First-principles data

Compound; Symmetry; System; Method; Remark; Result
Ca2Pd2Ge; Fdd2; r2SCAN structure, axes c < a < b; r2SCAN + spin-orbit coupling; -; ballistic conductance per unit area across the (111) plane 0.105 ×10¹⁵ S/m²
cubic MgO (magnesium monoxide); Fm-3m; substitutional N on the O site (N(O)), charge +1, spin 1, about D3d symmetry, nucleus: O with 6 Mg at 2.10 to 2.15 Å, 2.92 Å from the atom with the most spin, mean of 6 alike; DD-PBE0 on HSE06 geometries; -; "¹⁷O A_iso -4.47 MHz; ¹⁷O axial hyperfine parameter b with A∥ = a + 2b -4.49 MHz; ¹⁷O quadrupolar coupling constant CQ -1.03 MHz; local spin population from Voronoi analysis 0.047 electrons"
the gas-phase dissociative electron attachment e⁻ + CF3OCF=CF2 → CF3OCFCF⁻ + F; -; parent molecule: perfluoro(methyl vinyl ether); ωB97M-V//ωB97X-D3(BJ); not checked against measurements; thermochemical threshold at 0 K 2.79 eV
SrTiO3 perovskite with 2 Nb on Ti sites and 1 strontium vacancy per 8 f.u.; -; lowest-energy configuration found, zero stress, space group P2, pseudocubic axes a ≤ b ≤ c, single-domain response at 0 K and constant strain; r2SCAN+rVV10 with PBEsol's Born charges and ε∞; "this method missed its lab check; a very soft mode makes the permittivity uncertain along one axis; the cell is polar, so this may be a frozen ferroelectric's response; omits the quantum motion that keeps real SrTiO3 non-polar"; "directionally averaged static relative permittivity εr 262; static relative permittivity along the a axis 345; static dielectric tensor component εbb 360; static k value in the c direction 81.8"